Calculated properties

When the (201) surface of CoOs2B2 (space group P4/mbm) is calculated with r²SCAN, the surface energy is 2.22 J/m2.
We ran r²SCAN+rVV10 on the (211) InAs<sub>2</sub>Te surface (space group P4/mmm, No. 123) (remark: perhaps lowered by a distortion) and found that its surface energy is 0.17 J/m2.
We ran r²SCAN on the (010) facet of ferberite (WFeO<sub>4</sub>) (space group P2/c, No. 13) and found that its surface energy is 0.61 J/m2.
When the (104) Rh<sub>2</sub>ZrSi<sub>2</sub> surface (space group I4/mmm, No. 139) is calculated with r²SCAN, the surface energy is 1.96 J/m2.
When the (010) Pd<sub>2</sub>CoTe<sub>2</sub> surface (space group Ibam, No. 72) is calculated with r²SCAN, the surface energy is 0.29 J/m2.
When the (111) Ru<sub>2</sub>NbTi surface (space group Fm-3m, No. 225) is calculated with r²SCAN+rVV10, the surface energy is 2.85 J/m2.
We ran r²SCAN+rVV10 on the (001) Pb<sub>24</sub>O<sub>23</sub>Se surface (space group Amm2, No. 38) and found that its surface energy is 0.18 J/m2.
We ran r²SCAN on the (101) AlNi<sub>4</sub> surface (space group P4/mmm, No. 123) and found that its surface energy is 2.62 J/m2.